{"formula": "decomposition of chemisorbed or physisorbed CH3CC to surface-bound CH2CC and H on Si/Ti-terminated Ti5Si3(0001)", "xc": "harmonic transition-state theory on r²SCAN+rVV10//rev-vdW-DF2", "remark": "the same calculation in rev-vdW-DF2 missed its lab check on barriers; run without spin, with rev-vdW-DF2's change with spin added; the program warned about an electronic state", "log10(k1/s⁻¹), forward step, T = 200 °C": -2.0, "log10(k1/s⁻¹), forward step, T = 300 °C": 0.5, "log10(k1/s⁻¹), forward step, T = 400 °C": 2.3, "lg(k_rev/s⁻¹) at 300 °C, site-normalised, unit coverages": -1.8}
{"formula": "amorphous In-Zn-O with In:Zn = 1:2", "case": "Zn atom (bonded to 5 O; 3.60 Å from the defect) at interstitial H (charge -1; as a hydroxyl; nearest metals Zn at 2.4 Å, Zn at 2.5 Å, In at 2.9 Å, Zn at 3.0 Å and In at 3.1 Å)", "xc": "r2SCAN", "remark": "such values missed their lab check; a learned potential made the glass; it may ionize in a larger cell; metals trap two of the electrons, and in HSE06 such forms are almost never as stable as charge +1; includes a lasting rearrangement of the glass", "⁶⁷Zn C_Q [MHz]": -14.3, "quadrupolar asymmetry parameter ηQ": 0.22}
{"formula": "molybdenum sulfide (MoS2)", "sg": "P6_3/mmc", "case": "2H, relaxed (pure) shear in the (0001)[1-100] system", "xc": "r²SCAN+rVV10", "elastic strain energy per atom at a shear strain of 1.4% [meV per atom]": 0.2, "elastic strain energy per atom at a shear strain of 2.4% [meV per atom]": 0.5, "elastic strain energy per atom at a shear strain of 3% [meV per atom]": 0.7, "elastic strain energy per atom at a shear strain of 3.5% [meV per atom]": 1.0, "elastic strain energy per atom at a shear strain of 4.4% [meV per atom]": 1.5, "elastic strain energy per atom at a shear strain of 5.2% [meV per atom]": 2.1}
{"formula": "amorphous InGaZnO4 quenched at 270 K/ps", "case": "O atom (bonded to 3 In and 1 Zn; to 4 In and 1 Zn without the defect; 3.03 Å from the defect) at an O vacancy with one H 3.5 Å away (charge -1; as H on metal; the missing O was bonded to 1 In and 3 Zn; the metals nearest to the vacant site are In at 1.6 Å, In at 1.8 Å, Zn at 2.0 Å, Zn at 3.6 Å and In at 3.9 Å)", "xc": "LAK on r²SCAN geometries", "remark": "such values missed their lab check; a learned potential made the glass; metals trap two of the electrons, and in HSE06 such forms are almost never as stable as charge +1; includes a lasting rearrangement of the glass", "C_Q(¹⁷O) [MHz]": 3.68}
{"formula": "bare Ru(0001) slab", "case": "C atom (bonded to H, 2 C and Ru, and to Ru of the surface) of intact adsorbed RuCp2, adsorbed at an areal density of 0.99/nm²", "xc": "r²SCAN on r²SCAN+rVV10 geometries", "remark": "partly dissociated, with a bond stretched by over 18%", "Bader charge on C in the ground state [e]": -0.17, "Bader charge on core-ionised C, counting the hole's positive charge [e]": -1.09, "change in adsorbate Bader electron population from the ground state to the core-hole state (overestimates electron transfer)": 0.93}
{"formula": "Ti3SiC2", "sg": "P63/mmc", "case": "Ir migration by the vacancy mechanism, on Si's site, paired with a vacancy of Si", "xc": "r2SCAN", "Bader charge on Ir at the saddle point [e]": -1.98, "local magnetic moment on Ir in the transition state [μ_B]": 0, "relaxation volume ΔV_rel at the transition state [Å^3]": 6.5, "shortest Ir–Si separation in the transition-state geometry [angstrom]": 2.39, "shortest Ir–Ti separation in the transition-state geometry [angstrom]": 2.62}
{"formula": "4H-SiC", "sg": "P6_3mc", "case": "Hg substitutional on Si, 4H polytype, charge +1, spin 3/2, on the hexagonal site of Si, about C3v symmetry, nucleus: Si with 4 C at 1.86 to 1.89 Å, 1.86 Å from the atom with the most spin, mean of 6 alike", "xc": "HSE06", "remark": "the isotropic part lacks core polarization", "weakest principal silicon-29 hyperfine coupling [MHz]": 6.76, "²⁹Si hyperfine parameter A2 (principal values ordered by magnitude) [MHz]": 7.72, "²⁹Si A-tensor eigenvalue of greatest magnitude [MHz]": 7.89}
{"formula": "MgO", "sg": "Fm-3m", "case": "B on Mg's site next to Ga on Mg's site, charge 0, Cs symmetry, local vibrational mode: the 2nd highest of 3", "xc": "r2SCAN", "remark": "its lab check passed, but had no case like this", "¹¹B→¹⁰B isotope shift of the harmonic frequency for the defect's B atom [cm⁻¹]": 29.4}
{"formula": "aqueous-phase reaction between Si(OH)(CH3)(OSiH3)2 and S(O)2(OH)(OOH) forming Si(OH)(OCH3)(OSiH3)2 and H2SO4", "case": "in pure water, 1 M undissociated molecules, continuum solvation only", "xc": "ωB97M-V/SMD//B3LYP-D4", "remark": "checked against only a few measurements", "ΔG at 25 °C [kJ mol⁻¹]": -344.4, "electronic reaction energy ΔE [kJ mol⁻¹]": -354.2}
{"formula": "Li and Si co-doped wurtzite AlN (12.5% and 25% of cation sites, respectively)", "case": "zero external stress, single Al30Si12Li6N48 SQS cell, concerted ferroelectric switching via layered hexagonal geometry", "xc": "r²SCAN+rVV10", "average anion displacement relative to the cations [angstrom]": 1.176, "path-averaged dynamical charge of the anion [e]": -2.99}
{"formula": "ordered Hf0.5Zr0.5O2", "sg": "Pc", "case": "defect pair of a Ga substitutional on Hf and a La substitutional on Hf, polar orthorhombic phase, Hf and Zr in alternate (001) planes, charge -2, atom: O with 1 Ga at 1.91 Å, 1 Zr at 2.04 Å and 1 La at 2.30 Å, 1.9 Å from the defect", "xc": "r2SCAN", "ground-state Bader charge of O [e]": -1.31, "shift in the QTAIM atomic charge of O from its value in the defect-free crystal [e]": 0.02}
{"formula": "Ni(CH2CHCH2)2 on δ-Ni2Si(100) in the b < a < c setting, Ni-terminated, precovered with SiCl (8.6 nm⁻²)", "case": "slab cell with a surface area of 1.05 nm²", "xc": "rev-vdW-DF2", "remark": "this method missed its lab check on clean surfaces; the layer has a lower arrangement that the search missed", "E_ads (negative if bound) [eV]": -0.48}